Within DFT-r2SCAN, a self-trapped hole in ordered Ba0.5Sr0.5CuSeF (P4mm) (remark: no self-trapped carrier was found) is found to have an EST of 0.00 eV.

A self-trapped hole in Ba5Si2N6 (P212121) was studied in DFT-r2SCAN, where its EST equals 0.23 eV, its energy level above the valence band maximum equals 0.66 eV and its structural distortion energy ΔE_dist equals 0.43 eV.

Within DFT-r2SCAN, a self-trapped hole in Ba5SrO6 (C2/m) is found to have an EST of 0.25 eV, an energy level above the valence band maximum of 0.85 eV and a structural distortion energy ΔE_dist of 0.60 eV.

A self-trapped electron in YAB (YAl3(BO3)4) (R32) was studied in DFT-r2SCAN, where its EST equals 1.07 eV, its energy level below the conduction band minimum equals 3.44 eV and its structural distortion energy ΔE_dist equals 2.37 eV.